Q: What does transition-state theory on HSE06-D3(BJ)//r²SCAN+rVV10 with a CCSD(T) cluster correction give for the reaction O-InEt2* + H2O → O-InEt(OH)* + C2H6 (co-reactant's ligand exchange; following O-H* + InEt3 → O-InEt2* + C2H6; the grafted In is bonded to one O and one OH of the surface) on OH-terminated α-cristobalite SiO₂(101) with 4.9 OH nm⁻² as single silanols (1.63 nm² cell) (remark: r2SCAN+rVV10 missed its lab check on barriers)?
A: The log10(r/s⁻¹) per free site from the gas at 1 Torr and 100 °C is -5.0, the log10(r/s⁻¹) per free site from the gas at 1 Torr and 200 °C is -3.5, the log10(r/s⁻¹) per free site from the gas at 1 Torr and 300 °C is -2.5, the log10(r/s⁻¹) per free site from the gas at 1 Torr and 400 °C is -1.8, the log10(k_f/s⁻¹) at 100 °C starting from the adsorbed pre-reaction complex is -4.0 and the log10(k_f/s⁻¹) at 200 °C starting from the adsorbed pre-reaction complex is -0.6.

Task: estimate the DFT-r2SCAN result for an O atom (bonded to 4 In; 2.72 Å from the defect) at an O vacancy with one H 3.2 Å away (charge -1; as H on metal; the missing O was bonded to 4 In; the metals nearest to the vacant site are In at 1.8 Å, In at 1.8 Å, In at 2.4 Å, In at 3.8 Å and In at 3.8 Å) in In-Ga-O in the amorphous phase (In:Ga at. ratio 3:1) (remark: not checked against measurements; a learned potential made the glass; metals trap two of the electrons, and in HSE06 such forms are almost never as stable as charge +1; without the cell's charged background, about 0.2 eV higher per unit of positive charge; with the core hole its sign may differ).
Answer: ΔE_B(O 1s, initial state) with respect to the pristine-film O average -0.56 eV and O 1s binding energy shift in the initial-state approximation, relative to the same atom without the defect -0.36 eV

Task: estimate the PBE0-D3(BJ) on r²SCAN+rVV10 geometries result for the reaction Al-O + HBr → Al-Br + H-O of one molecule with one Al-O bond in a-Al₃O₃N (at one 1.95 Å bond picked for a low transition state, with the attacked Al bonded to 4 O and 1 N, and the leaving O to 3 Al at angles of 109° and 138° to the bond) (remark: a learned potential made the glass).
Answer: computed Γ-point band gap of the cell before the molecule is introduced 5.35 eV

Task: estimate the HSE06-D3(BJ)//r²SCAN+rVV10 with a ωB97M-V cluster correction result for the etch step (*Ge)2(*SiH)Ge• + CF3I(g) → (*Ge)2(*SiH)GeI + CF3(g) (the dangling bond taking I from CF3I) on H/Si₀.₅Ge₀.₅(100)-(2×1) at a coverage of one H on each dimer atom (1.22 nm² cell) (remark: r2SCAN+rVV10 missed its lab check on barriers; no saddle was found; one random arrangement of the alloy; semilocal DFT tends to lower or remove radicals' barriers; the barrier from the intact adsorbed state is unknown).
Answer: ΔE_overall (maximum of later-state minus earlier-state energy, incl. desorption) 0.11 eV

Task: estimate the RPBE//r²SCAN+rVV10 result for the reaction H2(g) + CH3* → H* + CH4(g) (exchange with a surface group; the molecule's H atom bonds to the surface group's C atom, and the rest of the molecule stays on the surface) at a surface In atom on otherwise clean InSb(110) (a neighbouring Sb bears H, 1.80 nm² cell) (remark: not checked against measurements).
Answer: activation barrier relative to the adsorbed state 1.45 eV, ΔE_TS with reactants at infinite separation as reference 1.49 eV, reverse activation energy from the adsorbed products 1.69 eV and ΔE‡_overall, largest rise from any state to a subsequent one, desorption step included 1.49 eV

Q: What does harmonic transition-state theory on RPBE//rev-vdW-DF2 give for the surface step MoI₄* + SiI₃* → MoI₃* + SiI₄* at MoSi₂(110) in its tetragonal phase with mixed Mo/Si termination (remark: close to its periodic image, so may depend on the cell's size; no saddle was found on the path)?
A: The log10 of the forward rate coefficient in s⁻¹ per surface site at 200 °C, for unit coverages of the reactants is 0.3, the log10 of the forward rate coefficient in s⁻¹ per surface site at 300 °C, for unit coverages of the reactants is 2.7, the log10 of the forward rate coefficient in s⁻¹ per surface site at 400 °C, for unit coverages of the reactants is 4.3 and the log10 of the reverse rate constant in s⁻¹ at 300 °C, per site at unit coverages is 11.1.

Task: estimate the DFT-HSE06 result for the Zn_Ga-v_Ga associate in wurtzite GaN [P6₃mc] (charge -1, spin 3/2, about C1 symmetry, nucleus: N with 3 Ga at 1.93 Å, 3.6 Å from the atom with the most spin).
Answer: isotropic ¹⁴N hfcc 11.9 MHz, axial part b of the ¹⁴N hyperfine interaction (A∥ = a_iso + 2b) 12.6 MHz, e²Qq/h (¹⁴N) 4.10 MHz, EFG asymmetry parameter η 0.04, Voronoi spin population of the atom 0.832 electrons and s-orbital spin population in the atom's PAW sphere 0.023 electrons

Q: What does r²SCAN+rVV10//rev-vdW-DF2 give for atomic F adsorbed on Si-terminated Mo3Si(110) precovered with 5.9 F per nm² (1.35 nm² cell) (remark: the same calculation in rev-vdW-DF2 missed its lab check on clean surfaces)?
A: The ΔE_ads (negative for stable adsorption) is -4.35 eV and the ΔE_ads relative to the clean surface (positive = weaker adsorption) is 0.57 eV.

Task: estimate the LAK on r²SCAN geometries result for an O atom (bonded to 1 In and 3 Zn; 3.28 Å from the defect) at interstitial H (charge -1; as a hydroxyl; nearest metals Zn at 2.4 Å, Zn at 2.4 Å, Zn at 2.4 Å, Zn at 2.4 Å and In at 2.5 Å) in In-Zn-O in the amorphous phase (In:Zn at. ratio 1:2) (remark: such values missed their lab check; a learned potential made the glass; it may ionize in a larger cell; metals trap two of the electrons, and in HSE06 such forms are almost never as stable as charge +1; the sign means little, as η is near 1).
Answer: ¹⁷O quadrupole coupling constant (C_Q) 2.39 MHz

Q: What does DFT-r2SCAN give for a near-interface O vacancy in the Al-doped HfO₂/SiO₂/Si(001) gate stack (0.8 Å into the amorphous SiO2 from interface 2, the first interface of SiO2 with HfO2, total charge 0, reaction: Si-Si + H2O → Si-OH + H-Si) (remark: one path at one site in one model; an end point may not be fully relaxed; not checked against measurements)?
A: The energy barrier from the initial state to the transition state is 1.56 eV, the activation energy of the reverse reaction is 2.86 eV and the ΔE_rxn is -1.30 eV.

Task: estimate the ωB97X-D3(BJ) result for the TS of the protolysis MoCl₂F₄(g) + HCl(g) → MoCl₃F₃(g) + HF(g) (singlet path).
Answer: d(H–F) of the forming bond 1.24 Å and MBO(H···F) for the bond being formed 0.33

Task: estimate the ωB97X-D3(BJ) result for the vapor-phase oxidative addition (OA) step NiCl₂ + GeH₄ → NiH(GeH₃)Cl₂ (remark: spin-contaminated; a species has a lower, rearranged form).
Answer: Hirshfeld charge on Ni in the product 0.15 e

Q: What does LAK on r²SCAN geometries give for an O atom (bonded to 3 Ga; 2.60 Å from the defect) at interstitial H (charge +1; as a hydroxyl; nearest metals Ga at 2.3 Å, In at 2.6 Å, Ga at 2.7 Å, In at 2.9 Å and In at 2.9 Å) in amorphous In-Ga oxide (In:Ga = 1:5) (remark: such values missed their lab check; a learned potential made the glass)?
A: The ¹⁷O quadrupole coupling constant (C_Q) is 5.36 MHz.

Q: What does DFT-r2SCAN give for antipolar orthorhombic (Pbca) HfO2 with La on 12.5% of the cation sites and compensating vacancies on 3.12% of the O sites (clamped to the polar phase's (001) plane at +2% biaxial strain, in its own lowest orientation, one quasi-random Hf28La4O62 cell) (remark: not checked against measurements)?
A: The shortest pseudocubic lattice parameter is 5.011 Å, the middle pseudocubic lattice parameter is 5.209 Å and the length of the longest pseudocubic cell edge is 5.395 Å.

Q: What does r²SCAN+rVV10 give for a Co atom (in C11H10Co2O5; bonded to 4 C, and to 3 Al of the surface) of the adsorbed product of the step CCTBA → CO* + C11H10Co2O5* (CCTBA dissociates at its Co-C bond) on adsorbate-free Al(111) (coverage 0.91 per nm²) (remark: the product may have lower forms)?
A: The Co-C bond length (min) is 1.73 Å, the d_max(Co–C) is 1.98 Å, the minimum adsorbate–substrate bond length d(Co–Al) is 2.72 Å, the d_max(Co–Al) to the surface is 2.81 Å and the Δz above the uppermost heavy atom of the adsorbate-free surface is 2.6 Å.

Q: What does DFT-r2SCAN give for crystalline Si₃Ge (P-4m2) with 3.8×10²⁰ cm⁻³ of Bi impurities at 1.04% Si-site occupancy (ordered alloy, periodic array of neutral dopants, site beside 2 Si and 2 Ge, at the undoped r2SCAN lattice, site symmetry mm2, no spin-orbit coupling) (remark: the same calculation in HSE06 missed its lab check; another form is close in energy, and other methods may prefer it)?
A: The computed ΔE_g on doping (host-like band edges) is -0.011 eV.

Q: What does r²SCAN on PBEsol geometries give for a-W₄₅Si₃₀C₂₅ (melt-quenched) (remark: some light atoms bonded to each other; not fully relaxed; a learned potential made the glass)?
A: The Fermi-level density of states is 0.36 states/(eV atom).

Task: estimate the r²SCAN+rVV10 result for the reaction B-O + HCl → B-Cl + H-O of one molecule with one B-O bond in Si₃₀B₈O₇₂ glass (a borosilicate with cation ratio B:Si = 4:15) (at one 1.37 Å bond picked for a low product, with the attacked B bonded to 3 O, and the leaving O to 2 B at an angle of 130° to the bond, in the product) (remark: the glass is a bond-switching model).
Answer: q_Bader(attacked B) 2.33 e, Bader charge q(O) of the leaving atom -1.45 e, Bader effective charge of the Cl atom originating from the molecule -0.72 e and Bader charge on the transferred H atom 0.65 e

Q: What does PW6B95-D3(BJ)//ωB97X-D3(BJ) give for the gas-phase ligand-exchange reaction Rh(acac)(1,5-cod) + SiCl₄ → Rh(1,5-cod)Cl + SiCl₃OC(CH₃)(CHC(CH₃)(O)) (acac: acetylacetonate, cod: 1,5-cyclooctadiene) (remark: not checked against measurements)?
A: The relative enthalpy ΔH of the singlet TS in step 1 of 2 at 298 K (separated reactants as zero) is 40.2 kJ mol⁻¹.

Q: What does r²SCAN on HSE06 geometries give for the point defect Nb_Si in β-Si₃N₄ (charge 0, spin 1/2, about Cs symmetry, nucleus: N with 2 Si at 1.71 Å and 1 Nb at 2.02 Å, 2.02 Å from the atom with the most spin) (remark: in a test radical the isotropic part was over 25% off the all-electron value)?
A: The isotropic ¹⁴N hfcc is 1.22 MHz and the axial part b of the ¹⁴N hyperfine interaction (A∥ = a_iso + 2b) is 2.60 MHz.

Q: What does r²SCAN+rVV10 give for the etch step CH2F2(g) → CH2F (on 1 As) + F (on 1 In) (CH2F2 breaking its C-F bond) on pristine InAs(110) (1.57 nm² cell) (remark: its k-points omit Γ, so the gap may be too wide)?
A: The vacuum-aligned HOMO level of the starting slab is -5.40 eV and the E_LUMO − E_vac of the slab before reaction is -3.72 eV.

Task: estimate the DFT-r2SCAN result for a Ga atom (bonded to 5 O; 3.43 Å from the defect) at an O vacancy holding one H (charge +1; as H on metal; the missing O was bonded to 2 In and 1 Ga; nearest metals Ga at 1.7 Å, In at 2.1 Å, In at 2.3 Å, Ga at 3.4 Å and Ga at 3.5 Å) in In-Ga-O in the amorphous phase (In:Ga at. ratio 1:2) (remark: not checked against measurements; a learned potential made the glass; without the cell's charged background, about 0.2 eV higher per unit of positive charge; with the core hole its sign may differ).
Answer: ΔE_B(Ga 1s, initial state) with respect to the pristine-film Ga average 0.20 eV and Ga 1s binding energy shift in the initial-state approximation, relative to the same atom without the defect 0.15 eV

Q: What does binary-encounter-Bethe (BEB) theory on G0W0 levels//ωB97X-D3(BJ) give for gaseous MoCl2(NH2) (name: amidodichloromolybdenum) (remark: not checked against measurements)?
A: The total electron-impact ionization cross section Q_ion(70 eV) is 15.3 Å², the total electron-impact ionization cross section Q_ion(100 eV) is 14.8 Å², the total electron-impact ionization cross section Q_ion(200 eV) is 11.5 Å², the total electron-impact ionization cross section Q_ion(500 eV) is 6.70 Å² and the total electron-impact ionization cross section Q_ion(1000 eV) is 4.04 Å².

Task: estimate the HSE06 on r²SCAN geometries result for an O atom (bonded to 2 In, 1 Ga and 1 Zn; 3.42 Å from the defect) at an O vacancy (charge +2; the missing O was bonded to 2 In and 1 Zn; nearest metals Zn at 2.4 Å, Zn at 2.6 Å, In at 2.7 Å, In at 3.0 Å and In at 3.1 Å) in amorphous InGaZnO_x (In/Ga/Zn molar ratio 2/1/3) (remark: such values missed their lab check; a learned potential made the glass).
Answer: ¹⁷O quadrupole coupling constant (C_Q) -3.09 MHz